Computed values

r²SCAN+rVV10 predicts that a single Rh adatom at a B-type step on Rh(111) with Ta in every other edge site (remark: the slab's magnetism may be an artefact; the added element's arrangement is assumed) has an E(step foot) − E(terrace) of -1.236 eV. DFT-PBEsol gives a single Cu adatom at an Sn-substituted A-type step of Cu(111), with every second edge atom replaced by Sn (remark: the adatom is metastable, as it's lower once it enters or rearranges the surface; the added element's arrangement is assumed) an E(step foot) − E(terrace) of -0.671 eV.